Computed values

## hexagonal intermetallic Ba₂Pt₇Ga₁₂ (space group P6̄, No. 174)
r²SCAN results
plasma frequency: 3.56 eV
rms Fermi velocity: 5.29 ×10⁵ m/s
resistivity times mean free path: 22.0 ×10⁻¹⁶ Ω m²
lowest plasma frequency: 2.17 eV
highest plasma frequency: 5.35 eV
resistivity times mean free path along best axis: 10.7 ×10⁻¹⁶ Ω m²